Calculated properties

When an unsupported nanowire of diameter 0.44 nm with its axis along [100], made of molybdenum (Mo) [Im-3m] (3 atoms/cell, 300 K, I ∥ wire axis) is calculated with DFT (r2SCAN) (remark: not checked against measurements; partly reconstructed from the ideal cut; magnetic here, unlike the bulk, perhaps spuriously; very sensitive to the Fermi level), the ballistic conductance is 1.06 G₀, the ballistic conductance per cross-sectional area is 0.550 ×10¹⁵ S/m², the ratio to the bulk's ballistic conductance per area is 0.447, the ratio to the bulk's conductivity (at the same constant relaxation time) is 0.252 and the share of the ballistic conductance in the majority spin channel is 53 %.

We ran RPBE on rescaled r2SCAN geometries on an unsupported nanowire of diameter 0.84 nm with its axis along [100], made of rhodium silicide (RhSi) [P2_13] (periodic Rh10Si10 cell of 20 atoms, current parallel to the wire, at 300 K) (remark: not checked against measurements) and found that its ballistic conductance is 2.41 G₀, its ballistic conductance per cross-sectional area is 0.332 ×10¹⁵ S/m², its ratio to the bulk's ballistic conductance per area is 3.26 and its ratio to the bulk's conductivity (at the same constant relaxation time) is 2.47.